Calculated properties

Within ωB97X-D3(BJ), gaseous Cr(CO)5(CNMe) (name: pentacarbonyl(methyl isocyanide)chromium) is found to have a shortest central atom–ligand distance d(Cr–C) of 1.886 Å, a maximum Cr–C distance (central atom to ligand) of 1.978 Å, a C-Cr-C bond angle (min.) of 89 degrees and a largest C–Cr–C bond angle of 180 degrees.